Computed values

crystal  symmetry  system  functional  remark  result
LiO8  P-1  Mg_Li center, 1-in-4 replacement  r2SCAN+D3(BJ)  doubtful: a missing or small moment may come from starting with too little spin, or none  density of states N(E) averaged over approximately EF ± 0.4 eV 0.310 states/eV per atom
Ni5Cu3  R-3m  neutral v_Ni center (site 2 of 3), 32-atom supercell, Ni-rich conditions  GGA-PBEsol  -  formation energy E_f 1.39 eV
L21 NbRu2Al  -  Mg_Al center, 1-in-8 replacement  BEEF-vdW  -  density of states N(E) averaged over approximately EF ± 0.4 eV 0.273 states/eV per atom
Ag5InF8  I-4  neutral F_i center, 28-atom simulation cell  r²SCAN  -  total spin moment per cell 1 Bohr magnetons; max. atomic spin moment ms 0.332 Bohr magnetons